Calculated properties

Q: What does r²SCAN give for WMo2Mn5B2 (space group P4/mbm)?
A: The plasma frequency is 2.58 eV, the rms Fermi velocity is 2.19 ×10⁵ m/s, the resistivity times mean free path is 17.5 ×10⁻¹⁶ Ω m², the lowest plasma frequency is 1.97 eV, the highest plasma frequency is 3.49 eV and the resistivity times mean free path along best axis is 10.1 ×10⁻¹⁶ Ω m².